Co3FeSi4 [#146], neutral silicon antisite on the iron site (Si_{Fe}), supercell of 32 atoms / DFT-LDA / density of states N(E) averaged over approximately EF ± 0.4 eV: 0.369 states/eV per atom / cell spin magnetic moment: 0.000 μB / largest atomic spin magnetic moment: 0.000 μB
Ti6C2N [P42/mnm] / DFT (PBEsol) / density of states N(E) averaged over approximately EF ± 0.4 eV: 0.609 states/eV per atom
Zr3SSe4Te [P3m1] / r2SCAN+D3(BJ) / density of states N(E) averaged over approximately EF ± 0.4 eV: 0.154 states/eV per atom
Li8Rh4Al3Ga [P-43m] / WC / density of states N(E) averaged over approximately EF ± 0.4 eV: 0.306 states/eV per atom
Ta4WTiC6 [P3m1], Nb substituting for Ta (site 2 of 4), 1 in 16 / HSE06 hybrid DFT (remark: doubtful: the cells may differ in a second way, such as a distortion that only some of them made, so their differences needn't come from the stated change) / density of states N(E) averaged over approximately EF ± 0.4 eV: 0.247 states/eV per atom
Ir5Sc2P2 [#123], platinum atom occupying an iridium lattice site (Pt_{Ir}) (14-fold site), substitution level 1/20 / HSE06 hybrid DFT / density of states N(E) averaged over approximately EF ± 0.4 eV: 0.228 states/eV per atom
Al4Co5Mn [#123], neutral cobalt-site vacancy (V_{Co}) (site 1 of 3), supercell of 40 atoms / r2SCAN meta-GGA / density of states N(E) averaged over approximately EF ± 0.4 eV: 0.436 states/eV per atom / largest atomic spin magnetic moment: 3.209 μB
RhIrGe4 [#141] / OFR2 / density of states N(E) averaged over approximately EF ± 0.4 eV: 0.419 states/eV per atom
Hf10Ge7 [#162], neutral hafnium-site vacancy (V_{Hf}) (site 2 of 3), supercell of 34 atoms / HSE06 hybrid DFT / density of states N(E) averaged over approximately EF ± 0.4 eV: 0.457 states/eV per atom
CaRuPtSi2 [I-4m2], neutral Ca-on-Pt antisite, 25-atom cell / HSE06 hybrid DFT / density of states N(E) averaged over approximately EF ± 0.4 eV: 0.324 states/eV per atom
Pt7Co [#225] / DFT (PBEsol) / density of states N(E) averaged over approximately EF ± 0.4 eV: 1.378 states/eV per atom / spin polarization ratio near the Fermi energy: -29.04 % / Hill shear modulus: 91.87 GPa / E_VRH: 248.3 GPa / c11: 371.3 GPa / c12: 231.9 GPa
AgMgSe2O6 [#12], iodine atom occupying a selenium lattice site (I_{Se}), substitution level 1/6 / r2SCAN meta-GGA / density of states N(E) averaged over approximately EF ± 0.4 eV: 0.215 states/eV per atom
Zr6NO2 [#58], neutral interstitial nitrogen (N_{i}), supercell of 36 atoms / r2SCAN+D3(BJ)-ATM / density of states N(E) averaged over approximately EF ± 0.4 eV: 0.494 states/eV per atom
SnInAu [#216], zinc atom occupying an indium lattice site (Zn_{In}), substitution level 1/8 / HISS (remark: doubtful) / density of states N(E) averaged over approximately EF ± 0.4 eV: 0.247 states/eV per atom
Cu2NiLa [#194] / r2SCAN meta-GGA / density of states N(E) averaged over approximately EF ± 0.4 eV: 0.692 states/eV per atom
Pd3ErS4 [#223], neutral erbium-site vacancy (V_{Er}), supercell of 32 atoms / DFT (PBEsol) / density of states N(E) averaged over approximately EF ± 0.4 eV: 0.652 states/eV per atom / spin polarization ratio near the Fermi energy: -76.42 % / cell spin magnetic moment: 8.264 μB / largest atomic spin magnetic moment: 2.626 μB
ZnMn2O6 [#162], neutral manganese-site vacancy (V_{Mn}), supercell of 27 atoms / MS-PBEl / density of states N(E) averaged over approximately EF ± 0.4 eV: 0.305 states/eV per atom / spin polarization ratio near the Fermi energy: 98.04 % / cell spin magnetic moment: 5 μB / largest atomic spin magnetic moment: 2.491 μB
TiCrN2 [P-3m1], Mn substituting for Cr (site 1 of 2), 1 in 12 / HSE06 hybrid DFT (remark: not the ground state) / density of states N(E) averaged over approximately EF ± 0.4 eV: 0.175 states/eV per atom / spin polarization ratio near the Fermi energy: -22.02 % / cell spin magnetic moment: 34.63 μB / largest atomic spin magnetic moment: 4.167 μB
IrTiO4 [#31], neutral titanium antisite on the iridium site (Ti_{Ir}), supercell of 48 atoms / HSE06 hybrid DFT / density of states N(E) averaged over approximately EF ± 0.4 eV: 0.176 states/eV per atom
NiPtCoFe [#47] / r2SCAN+rVV10 / density of states N(E) averaged over approximately EF ± 0.4 eV: 0.550 states/eV per atom / spin polarization ratio near the Fermi energy: -46.65 % / largest atomic spin magnetic moment: 3.130 μB
MoNb5Ti2 [#139], tantalum atom occupying a niobium lattice site (Ta_{Nb}) (8-fold site), x_Ta = 20% / HSE06 hybrid DFT / density of states N(E) averaged over approximately EF ± 0.4 eV: 1.149 states/eV per atom
Ta5Si [Cmmm] / DFT (PBEsol) / density of states N(E) averaged over approximately EF ± 0.4 eV: 0.823 states/eV per atom
IrMnHf2 [#123], nickel atom occupying an iridium lattice site (Ni_{Ir}), substitution level 1/8 / r2SCAN meta-GGA / density of states N(E) averaged over approximately EF ± 0.4 eV: 0.381 states/eV per atom
Al5W [#182], antimony atom occupying a tungsten lattice site (Sb_{W}), substitution level 1/8 / r2SCAN meta-GGA / density of states N(E) averaged over approximately EF ± 0.4 eV: 0.303 states/eV per atom
Rh3Ge2 [#164], aluminum atom occupying a germanium lattice site (Al_{Ge}), substitution level 1/12 / HISS (remark: doubtful) / density of states N(E) averaged over approximately EF ± 0.4 eV: 0.239 states/eV per atom
TiNb3C2N2 [R3m], neutral Ti vacancy, 32-atom cell / HSE06 hybrid DFT / density of states N(E) averaged over approximately EF ± 0.4 eV: 0.250 states/eV per atom
Y8C3Se4O [#166] / v2-sregTM / density of states N(E) averaged over approximately EF ± 0.4 eV: 0.258 states/eV per atom
Al3Co4SiGe4 [#121] / LAK / density of states N(E) averaged over approximately EF ± 0.4 eV: 0.593 states/eV per atom
Ti13Co2 [P-1], neutral Ti-on-Co antisite, 30-atom cell / r2SCAN+rVV10 / density of states N(E) averaged over approximately EF ± 0.4 eV: 1.119 states/eV per atom
Heusler AlCo2Zr, germanium atom occupying an aluminum lattice site (Ge_{Al}), substitution level 1/8 / r2SCAN+rVV10 / density of states N(E) averaged over approximately EF ± 0.4 eV: 0.393 states/eV per atom / spin polarization ratio near the Fermi energy: 65.83 % / cell spin magnetic moment: 9.003 μB / largest atomic spin magnetic moment: 0.876 μB
Ir7Cr [#225] / HSE06 hybrid DFT / density of states N(E) averaged over approximately EF ± 0.4 eV: 0.602 states/eV per atom / spin polarization ratio near the Fermi energy: 15.07 % / largest atomic spin magnetic moment: 3.053 μB
In15YP16 [#229] / r2SCAN meta-GGA / density of states N(E) averaged over approximately EF ± 0.4 eV: 0.442 states/eV per atom